Formula & System & Theory & Remark & Result \\
\hline
hydrogen interstitial close to the amorphous HfO2/amorphous InGaZn4O7 interface & 6.4 Å deep in the amorphous InGaZn4O7 measured from interface #2, number of bonds: 1 to O for charge +1 e, 1 to Ga for charge -1 e & DFT (r2SCAN) & one site in one model; one charge is only metastable; the same calculation in HSE06 missed its lab check & (+1/0) charge transition level above the VBM of amorphous InGaZn4O7 4.35 eV; (+1/-1) charge transition level above the VBM of amorphous InGaZn4O7 2.61 eV \\
O-deficient site (V_O) with added N close to the a-Al2O3/a-InGaZn4O7 interface & d_int = 2.2 Å (in a-InGaZn4O7, from interface #1) & TASK & one site in one model; one charge is only metastable; the glass itself may hold the carrier; the passivant doesn't stay bonded at the defect; includes a wider rearrangement of the stack; the same calculation in HSE06 missed its lab check & (+4/+3) charge transition level above the VBM of amorphous InGaZn4O7 -0.37 eV \\